DFT results

MnGe2I6 [P-31m] by r²SCAN+U+rVV10 -> bulk modulus 18 GPa
Sr5Sn2Bi [I4/mcm] by r²SCAN+rVV10 -> volume 37.1 Å³/atom
GaAlSb2 [R3m], start: r²SCAN by GW (G0W0 from r²SCAN) -> calculated band gap 1.36 eV
Zr4CuGe [P4/mcc], (112) surface by r²SCAN -> work function 3.54 eV
Y2AgTe [Cmcm], neutral Ag-site vacancy, Ag-rich limit by r²SCAN+rVV10 -> formation energy 1.53 eV
Sc2Pd21P6 [Fm-3m], interstitial H atom by r²SCAN -> binding energy of one added H atom -0.35 eV, volume that one added H atom takes up 3.7 Å³, change of the cell's net moment with one H atom added 0.00 μB
ZrPtSn [F-43m] by r²SCAN+rVV10 -> formation energy -1.15 eV/atom
BaRu2Ge2 [Fddd] by r²SCAN -> mean energy of a set of vacancies 2.61 eV